Computed values

With r2SCAN, we obtain for As substituting for C in Ge7C in P-43m (1 in 4) a D(E) averaged from about 0.4 eV below to about 0.4 eV above E_F of 0.107 states/eV per atom.
With PBE, we obtain for InFeO3 in R32, No. 155 a largest atomic spin magnetic moment of 3.813 Bohr magnetons.
Calculations on the (11-20) surface of InGaP2 in P3m1 (6.1 Å film) with revPBE yield a calculated lowest direct bandgap of 1.454 eV. Experiment gives bulk Ga0.5In0.5P (alloy, F-43m) a band gap of 1.85 eV (direct).
Calculations on Cr3CuC in Pm-3m with r2SCAN (remark: doubtful: the average over energy may be far from the value at the Fermi level itself, and can even change the other way) yield a D(E) averaged from about 0.4 eV below to about 0.4 eV above E_F of 1.158 states/eV per atom.
With r2SCAN, we obtain for a neutral Ga vacancy in InGaZnO4 in R3m (28-atom cell) a mean outward NN displacement Δr around the defect of 0.173 Å and a max. displacement of host atoms of 0.441 Å.
Calculations on BaAg2Ga in R-3m with optB88-vdW (remark: doubtful: it includes the strain energy of another functional's geometry) yield a ΔE_f of -0.3 eV/atom.
Calculations on Zr3WRu2Si3 in Amm2, No. 38 with PBEsol yield a D(E) averaged from about 0.2 eV below to about 0.2 eV above E_F of 0.382 states/eV per atom.
Calculations on the (0001) surface of beta-Si3N4 in P63/m (5.8 Å film) with PBEsol+D3(BJ) (remark: doubtful: it includes the strain energy of another functional's geometry) yield a surface energy σ of 3.1 J/m². Experimentally, Si3N4 (phase not stated) has a mean surface energy of 1.8 J/m² (clean powder).